| crystal | space group | system | theory | result |
|---|---|---|---|---|
| NdRhCu(210) | Pnma, no. 62 | - | r²SCAN | work function Φ 3.52 eV |
| GaTaO4 | P2/c | temperature: 300 | Boltzmann equation in PET-MAD, on a structure that the potential relaxed and DFT didn't | average phonon thermal conductivity at 300 K from Boltzmann transport with an ML potential 9.92 W/m-K; highest principal lattice thermal conductivity at 300 K from the Peierls–Boltzmann equation with a machine-learned force field 12.53 W/m-K; phonon thermal conductivity κph in the direction where it is lowest, from the Boltzmann equation with an ML potential at 300 K 7.20 W/m-K; ratio of maximum to minimum directional lattice thermal conductivity at 300 K from the Boltzmann transport equation with a machine learning interatomic potential 1.74; isotropic average of κl at 300 K in the absence of isotopic disorder (MLFF-based Boltzmann transport calculation) 9.95 W/m-K; mode-averaged relative phonon linewidth ⟨Γ/ω⟩ (MLFF + BTE, 300 K) 1.77 % |
| Al2TeS2(010) | Cc, no. 9 | - | r²SCAN | surface energy per unit area 0.37 J/m^2 |
| MgCdTe2 | R3m, no. 160 | - | r2SCAN+rVV10 | bulk modulus B0 40 GPa |
| CuAu6Zn2 | P42/mnm | - | r²SCAN | shear modulus 21 GPa; Young's modulus 61 GPa |
| La5Os2O12 | C2/m | - | HSE06 | net magnetic moment μ 0.00 μB per atom |
| CoPSe | Pbca, no. 61 | - | AMSET without the carriers' screening of phonons (r2SCAN's bands fitted to HSE06's, with spin-orbit coupling) | Seebeck coefficient calculated with AMSET at 600 K and a hole concentration of 10¹⁹ cm⁻³ 394 uV/K; polar optical phonon scattering rate of holes in the pure crystal at 600 K 21.4 per ps; POP share of the total hole scattering rate at 600 K (pure crystal) 73 %; AMSET-predicted p-type electrical conductivity at a carrier density of 10¹⁹ cm⁻³ and T = 600 K 127 S/cm |
| Ba3BP3O12 | Ibca, no. 73 | - | PBE0 | net magnetic moment μ 0.00 μB per atom |